Computed values

tetragonal ZnInGaTe₄ (space group I4̄, #82)
functional: r²SCAN + SOC
σ/τ at zero doping and T = 600 K: 2.9e-05 ×10¹⁸ per Ω m s
σ/τ at zero doping and T = 900 K: 0.0034 ×10¹⁸ per Ω m s

InSe3 (space group P1)
functional: DFT-r2SCAN
dimensionless Fröhlich hole–LO-phonon coupling strength: 1.4
Fröhlich α for electrons: 0.78

cubic Li₄Be₃(PO₄)₃Cl (space group P4̄3n, #218)
functional: DFT-r2SCAN
low-frequency dielectric constant: 5.0

orthorhombic Sc₄AsTe₃ (space group Cmmm, #65)
functional: DFT-r2SCAN
phonon energy at which the cumulative resistivity at 77 K reaches 50% of its total: 12 meV